When WSiO₅ [C2/c, #15] is calculated with HSE06, the calculated band gap is 4.3 eV. We ran G0W0 with spin-orbit coupling on Zn₂TeSe [P4̄m2, #115] and found that its calculated band gap is 2.1 eV. In experiments on ZnSe0.5Te0.5 (alloy, F-43m), the band gap is 2.3 eV. When BaCaTi₂O₆ [Fm3̄m, #225] is calculated with r2SCAN, the calculated band gap is 2.2 eV. When CuAu-ordered CuInS₂ [P4̄m2, #115] is calculated with HSE06, the calculated band gap is 1.1 eV. Experimentally, CuInS2 (phase not stated) has a band gap of 1.45 eV (photocathode material). We ran r2SCAN on MnPd₇P₂ [I4/mmm, #139] and found that its calculated band gap is 0.0 eV. When TaSi [P4/nmm, #129] is calculated with r2SCAN, the calculated band gap is 0.0 eV. We ran HSE06 on Ba₂Sn₃S₈ [Pc, #7] and found that its calculated band gap is 2.8 eV. When Ag₂MgGeS₄ [I4̄, #82] is calculated with G0W0 with spin-orbit coupling, the calculated band gap is 2.6 eV. We ran HSE06 on Y₁₆MnW₇O₄₈ [P1, #1] and found that its calculated band gap is 2.0 eV. We ran HSE06 on BaCa3Ti4O12 [P4/mmm] and found that its calculated band gap is 3.3 eV. When Ta2NiRh5 [Pbam] is calculated with r2SCAN, the calculated band gap is 0.0 eV. We ran r2SCAN+rVV10 on RbScSe2 [R-3m] and found that its calculated band gap is 1.7 eV. When BaSr₂CoO₅ [I4/mcm, #140] is calculated with HSE06, the calculated band gap is 2.0 eV. We ran HSE06 on Li₈CrO₆ [P6₃cm, #185] and found that its calculated band gap is 4.1 eV. We ran r2SCAN on Cu3Au-type NbIr₃ and found that its calculated band gap is 0.0 eV. When monoclinic BaBiO₃ [C2/m, #12] is calculated with HSE06, the calculated band gap is 0.7 eV.